First-principles data

Calculations on CsLaTe2 (space group R-3m) with r2SCAN shifted to the HSE06 gap + SOC yield a RI at 589 nm (polarization ⊥ c) of 2.76 and a real part of the refractive index for E ∥ c at 589 nm of 2.54.

With r2SCAN+rVV10 shifted to the HSE06 gap, we obtain for C14H9ClN2O2 (space group P21) an index of refraction at 589 nm for light polarized 16° from the c-axis of 1.87, a refractive index at 589 nm for light polarized along b of 1.95 and an index of refraction at 589 nm along a principal axis tilted 23° from a of 1.99.

With r2SCAN+rVV10 shifted to the HSE06 gap, we obtain for C15H14O3 (space group Pc) a refractive index at 589 nm for light polarized along b of 1.61, an index of refraction at 589 nm for light polarized 16° from the c-axis of 2.03 and an index of refraction at 589 nm along a principal axis tilted 23° from a of 2.58.

Calculations on BeAl2B28 (space group P1) with r2SCAN shifted to the HSE06 gap yield a refractive index for 589 nm light polarised at an angle of 47° to the b-axis of 3.15, an index of refraction at 589 nm for light polarized 33° from the c-axis of 3.16 and an index of refraction at 589 nm along a principal axis tilted 35° from a of 3.25.

Calculations on RaSi6ON8 (space group Imm2) with r2SCAN shifted to the HSE06 gap yield a na(589 nm) of 1.98, a refractive index at 589 nm for light polarized along b of 1.99 and a real part of the refractive index for E ∥ c at 589 nm of 1.99.

With r2SCAN+rVV10 shifted to the HSE06 gap, we obtain for AlLiCs2As2 (space group Ibam) a na(589 nm) of 2.86, a refractive index at 589 nm for light polarized along b of 2.76 and a real part of the refractive index for E ∥ c at 589 nm of 2.97.

With r2SCAN shifted to the HSE06 gap, we obtain for BaHI3O9 (space group P21/c) a refractive index at 589 nm for light polarized along b of 1.99, an index of refraction at 589 nm for light polarized 12° from the c-axis of 2.02 and an index of refraction at 589 nm along a principal axis tilted 15° from a of 2.05.

Calculations on C13H9N5O2 (space group P-1) with r2SCAN+rVV10 shifted to the HSE06 gap yield an index of refraction at 589 nm for polarization perpendicular to the ac-plane of 1.54, an index of refraction at 589 nm along a principal axis tilted 26° from a of 2.05 and an index of refraction at 589 nm for light polarized 25° from the c-axis of 2.39.

Calculations on Al2Ca5As6 (space group Pbam) with r2SCAN shifted to the HSE06 gap yield a na(589 nm) of 3.29, a refractive index at 589 nm for light polarized along b of 3.65 and a real part of the refractive index for E ∥ c at 589 nm of 3.37.

With r2SCAN+rVV10 shifted to the HSE06 gap, we obtain for TaFr2SCl5 (space group I4mm) a RI at 589 nm (polarization ⊥ c) of 1.91 and a real part of the refractive index for E ∥ c at 589 nm of 2.10.

With r2SCAN+rVV10 shifted to the HSE06 gap, we obtain for smirnite (Bi2O5Te) a na(589 nm) of 2.32, a refractive index at 589 nm for light polarized along b of 2.32 and a real part of the refractive index for E ∥ c at 589 nm of 2.38. Experimentally, it has a refractive index of 2.46 (smirnite, at 589 nm, greatest principal value) and a refractive index of 2.36 (smirnite, at 589 nm, middle principal value).

Calculations on Ca3O2(AsO4) (space group Cmc21) with r2SCAN shifted to the HSE06 gap yield a na(589 nm) of 1.75, a refractive index at 589 nm for light polarized along b of 1.73 and a real part of the refractive index for E ∥ c at 589 nm of 3.05.

With r2SCAN+U shifted to the HSE06 gap, we obtain for UKCl4 (space group C2/c) a real part of the refractive index for E ∥ c at 589 nm of 0.74, a refractive index n at 589 nm for polarisation normal to (100) of 1.81 and a refractive index at 589 nm for light polarized along b of 1.83.

With r2SCAN+rVV10 shifted to the HSE06 gap, we obtain for C14H6Ag2N2NiO10 (space group P-1) an index of refraction at 589 nm along a principal axis tilted 43° from a of 1.75, an index of refraction at 589 nm for light polarized 41° from the c-axis of 1.96 and a refractive index for 589 nm light polarised at an angle of 15° to the b-axis of 2.07.

Calculations on SnNa4Te4 (space group P212121) with r2SCAN+rVV10 shifted to the HSE06 gap yield a na(589 nm) of 2.93, a refractive index at 589 nm for light polarized along b of 3.00 and a real part of the refractive index for E ∥ c at 589 nm of 2.95.

With r2SCAN+rVV10 shifted to the HSE06 gap, we obtain for In2Ba3Se6 (space group C2/c) an index of refraction at 589 nm for light polarized 10° from the c-axis of 2.52, a refractive index at 589 nm for light polarized along b of 2.61 and an index of refraction at 589 nm along a principal axis tilted 10° from a of 2.61.

With r2SCAN+rVV10 shifted to the HSE06 gap, we obtain for SrCs2Br2Cl2 (space group I4/mmm) a RI at 589 nm (polarization ⊥ c) of 1.65 and a real part of the refractive index for E ∥ c at 589 nm of 1.66.

Calculations on C14H12CuN8S2 (space group C2/c) with r2SCAN+rVV10 shifted to the HSE06 gap yield an index of refraction at 589 nm for light polarized 24° from the c-axis of 1.67, an index of refraction at 589 nm along a principal axis tilted 36° from a of 1.81 and a refractive index at 589 nm for light polarized along b of 1.94.

With r2SCAN+rVV10 shifted to the HSE06 gap, we obtain for C24H20O10S2 (space group P-1) a refractive index for 589 nm light polarised at an angle of 47° to the b-axis of 1.64, an index of refraction at 589 nm along a principal axis tilted 39° from a of 2.06 and an index of refraction at 589 nm along a principal axis tilted 51° from a of 2.19.

With r2SCAN+rVV10 shifted to the HSE06 gap, we obtain for Sr3AsN (space group C2/m) an index of refraction at 589 nm along a principal axis tilted 39° from a of 3.03, a refractive index at 589 nm for light polarized along b of 3.21 and an index of refraction at 589 nm for light polarized 31° from the c-axis of 3.57.

Calculations on HgAg2Cl2F2 (space group C2/m) with r2SCAN shifted to the HSE06 gap yield an index of refraction at 589 nm for light polarized 47° from the c-axis of 1.94, an index of refraction at 589 nm along a principal axis tilted 22° from a of 2.20 and a refractive index at 589 nm for light polarized along b of 2.23.

With r2SCAN+U shifted to the HSE06 gap, we obtain for MoGa2MnO8 (space group Cmmm) a na(589 nm) of 2.78, a refractive index at 589 nm for light polarized along b of 2.45 and a real part of the refractive index for E ∥ c at 589 nm of 2.81.

Calculations on K3La2PmTe6 (space group C2/m) with r2SCAN+rVV10 shifted to the HSE06 gap yield a refractive index along c* at a wavelength of 589 nm of 2.57, a refractive index at 589 nm for light polarized along b of 2.85 and a na(589 nm) of 2.85.

Calculations on RuHgF6 (space group P-1) with r2SCAN shifted to the HSE06 gap yield an index of refraction at 589 nm along a principal axis tilted 38° from a of 1.91, a refractive index for 589 nm light polarised at an angle of 34° to the b-axis of 2.04 and an index of refraction at 589 nm for light polarized 38° from the c-axis of 2.68.

With r2SCAN shifted to the HSE06 gap, we obtain for KNa3RuO5 (space group C2/m) a refractive index at 589 nm for light polarized along b of 1.96, a refractive index along c* at a wavelength of 589 nm of 1.96 and a na(589 nm) of 2.35.

Calculations on FeSrCsF6 (space group Imma) with r2SCAN+U shifted to the HSE06 gap yield a na(589 nm) of 1.49, a refractive index at 589 nm for light polarized along b of 1.51 and a real part of the refractive index for E ∥ c at 589 nm of 1.51.

Calculations on Ba3NBr3 (space group C2/m) with r2SCAN+rVV10 shifted to the HSE06 gap yield an index of refraction at 589 nm for light polarized 30° from the c-axis of 1.93, an index of refraction at 589 nm along a principal axis tilted 42° from a of 2.02 and a refractive index at 589 nm for light polarized along b of 2.08.

With r2SCAN+U shifted to the HSE06 gap, we obtain for K3FeP2O8 (space group P-3m1) a RI at 589 nm (polarization ⊥ c) of 1.76 and a real part of the refractive index for E ∥ c at 589 nm of 1.75.

Calculations on Rb2TeF8 (space group Imm2) with r2SCAN shifted to the HSE06 gap yield a na(589 nm) of 1.46, a refractive index at 589 nm for light polarized along b of 1.47 and a real part of the refractive index for E ∥ c at 589 nm of 1.44.

Calculations on MgTe (space group P63/m) with r2SCAN+rVV10 shifted to the HSE06 gap yield a RI at 589 nm (polarization ⊥ c) of 2.20 and a real part of the refractive index for E ∥ c at 589 nm of 2.23.

With r2SCAN shifted to the HSE06 gap, we obtain for InLaBaO4 (space group Pca21) a na(589 nm) of 2.05, a refractive index at 589 nm for light polarized along b of 2.05 and a real part of the refractive index for E ∥ c at 589 nm of 2.03.

Calculations on Sn2PdSr2O8 (space group C2/m) with r2SCAN shifted to the HSE06 gap yield a refractive index at 589 nm nearly parallel to a* of 1.97, a refractive index at 589 nm for light polarized along b of 2.07 and an index of refraction at 589 nm for light polarized 6° from the c-axis of 2.15.